Calculated properties

Task: estimate the DD-PBE0 on HSE06 geometries result for the Zr–K complex (Zr_Si–K_i) in low quartz (silica) (q = 0, S = 1/2, approximately C1 symmetry) (remark: this charge is never the stable one).
Answer: total potassium spin population 0.01 electrons, total oxygen spin population 0.26 electrons, total silicon spin population 0.01 electrons and total zirconium spin population 0.72 electrons